Q: What does BEEF-vdW on rescaled rev-vdW-DF2 geometries give for TiAl(110) (γ phase, Al termination) with N on one top-plane Al site ((hkl) based on the 4-atom cell, N displaced from the site after relaxation) (remark: the same calculation in rev-vdW-DF2 missed its lab check on pure metals)?
A: The substitution energy (N taken from gaseous NH3 minus 3/2 H2, Al returned to solid Al) is 0.55 eV and the segregation energy (from the like site 5.5 Å deep, negative if this site is favored) is -0.54 eV.